Calculated properties

At the r²SCAN+SOC level, the (100) surface plane of Pd8Te [I4/mmm, no. 139] (8.3 Å thin film) shows a WF of 4.72 eV.

According to vdW-DF-C09, the (100) surface of Ni3In [I4/mmm] (7.5 Å film) has a D(E) averaged from about 0.2 eV below to about 0.2 eV above EF of 1.422 states/eV per atom.

According to r2SCAN, the (100) surface plane of HfAu5 [Cmmm, no. 65] (13.0 Å thin film) has a γ_surf of 1.07 J m-2.

According to HSE06, substitutional Ti on the Ta site (TiTa) in CrB-type tantalum monoboride (substitution level 1/14) has a D(E) averaged from about 0.4 eV below to about 0.4 eV above EF of 0.158 states/eV per atom.

According to PBEsol, the (0001) surface plane of 9R elemental lithium (7.4 Å thin film) has a D(E) averaged from about 0.2 eV below to about 0.2 eV above EF of 0.534 states/eV per atom.

According to r2SCAN, the (10-10) surface plane of Ti3Pd4In2 [P-3m1, no. 164] (11.5 Å thin film) has a net magnetization of 0.26 Bohr magnetons per atom.

At the r²SCAN+SOC level, substitutional Ga on the Al site (GaAl) in MgY2Al [P4/mmm, no. 123] (substitution level 1/8) (remark: doubtful: it includes the strain energy of another functional's geometry) shows a substitution energy E_sub of -0.32 eV.

At the HSE06 level, the (100) surface of Au8Al [C2/m] (17.6 Å film) (remark: doubtful: it includes the strain energy of another functional's geometry) shows a γ_surf of 0.99 J m-2.

According to r2SCAN, a neutral vacancy on the P sublattice (VP) in Ca5P3H [P6_3/mcm, no. 193] (36-atom supercell, referenced to the pure elements) has a defect formation energy of 4.63 eV.

According to LDA+U, Ba3HfTiMnO9 [P3m1, no. 156] has a maximum local spin moment of 2.982 Bohr magnetons.

At the evGW0@r²SCAN level, the (010) surface plane of ordered InP0.2As0.8 [Imm2, no. 44] (10.7 Å thin film) shows a calculated band-gap energy of 1.71 eV.

According to r²SCAN+rVV10, the (110) surface of Sc2CrF8 [C2/m] (15.3 Å film) has a maximum local spin moment of 3.267 Bohr magnetons.